Calculated properties

Crystal & Space group & Functional & Remark & net magnetization [μB/atom] \\
\hline
PtRh$_2$Se$_5$ & No. 166 & r2SCAN+rVV10 & - & 0.00 \\
TiTa$_2$FeCoGeC$_3$ & No. 99 & r2SCAN & the magnetic order is undecided & 0.11 \\
MnFeSe$_2$I & No. 2 & r2SCAN+rVV10 & - & 0.00 \\
Mg$_2$Sc$_2$Se$_5$ & No. 164 & r2SCAN+rVV10 & - & 0.00 \\